Computed values

Crystal	System	Theory	Remark	Recoil energy at the ejection threshold [eV]	Recoil-threshold to frozen-atom-removal energy ratio
Si(100)-(2×1) surface with one OH and one H per dimer (all OH on one side of the dimer row) after substitution of Cl for OH at 1.7 sites/nm²	recoil ejection of Cl from the surface, Cl recoil perpendicular to and away from the surface, site 0.10 Å below the outermost atom, 1 Cl–Si surface bond, cell area 1.18 nm², 0 K	r2SCAN molecular dynamics	this method missed its lab check on differences between elements' cohesive energies	4.88	1.17
initially clean Ru(0001) with 7.9 Cl atoms added per nm²	recoil ejection of Cl from the surface, Cl knocked outward at 0° to the surface normal, no atom higher, 3 Cl-Ru bonds to the substrate, 0.76 nm² supercell at 0 K	r2SCAN molecular dynamics	this method missed its lab check on differences between elements' cohesive energies	3.34	1.04
initially clean Mo(110) with 4.8 H atoms added per nm²	recoil ejection of Mo from the surface, kick along the outward normal to the Mo atom, which has 10 Mo-Mo and 2 Mo-H bonds to the surface and lies 1.10 Å below the highest atom, 0.84 nm² cell at 0 K	r2SCAN molecular dynamics	this method missed its lab check on differences between elements' cohesive energies; it passes close to another atom	7.82	1.04
(100)-oriented Si0.5Ge0.5 (2×1 reconstruction, starting termination of one H per dimer atom, subsequent HCl uptake of 0.8 nm⁻²)	recoil ejection of GeH2 from the surface, kick along the outward normal to the group GeH2 as a whole, which has 1 Ge-Si and 1 Ge-Ge bonds to the surface and whose Ge lies 1.76 Å below the highest atom, 1.22 nm² cell at 0 K	r2SCAN molecular dynamics	not checked against measurements	5.28	1.21
SiO2 in the α-cristobalite phase with 4.9 Cl atoms per nm² on its (101) facet	recoil ejection of Cl from the surface, PKA: outermost Cl with 1 Cl–Si bond to the surface, direction: outward normal, cell: 1.63 nm², temperature: 0 K	r2SCAN molecular dynamics	not checked against measurements	5.87	1.17
H-terminated Ge(110) (one H per surface Ge atom)	recoil ejection of GeH from the surface, entire GeH fragment knocked perpendicularly away from the surface, initially held by 3 Ge–Ge bonds with its Ge atom 1.26 Å lower than the highest atom, lateral cell area 1.36 nm², 0 K	r2SCAN molecular dynamics	this method missed its lab check on differences between elements' cohesive energies	8.60	1.41
bare MgO(100)	recoil ejection of O from the surface, kick along the outward normal to the O atom, which has 5 O-Mg bonds to the surface and is outermost, 1.41 nm² cell at 0 K	r2SCAN molecular dynamics	not checked against measurements	11.1	1.16
bare α-Al2O3(0001)	recoil ejection of O from the surface, kick 25° from the outward normal at a random open azimuth to the O atom, which has 3 O-Al bonds to the surface and lies 0.14 Å below the highest atom, 1.37 nm² cell at 0 K	r2SCAN molecular dynamics	not checked against measurements	13.7	1.46
initially bare Cu(110), then modified (added Cl: 1.4 per nm²)	recoil ejection of CuCl from the surface, kick along the outward normal to the group CuCl as a whole with ligands that it shared with its neighbours, which has 7 Cu-Cu and 1 Cl-Cu bonds to the surface and whose Cu lies 1.83 Å below the highest atom, 0.72 nm² cell at 0 K	r2SCAN molecular dynamics	this method missed its lab check on differences between elements' cohesive energies; the threshold for a recoil of one of its atoms alone could be quite different	4.34	1.00
bare amorphous HfO2	recoil ejection of O from the surface, O knocked outward at 0° to the surface normal, no atom higher, 2 O-Hf bonds to the substrate, 1.19 nm² supercell at 0 K	r2SCAN molecular dynamics	not checked against measurements; a learned potential made the glass	10.2	1.06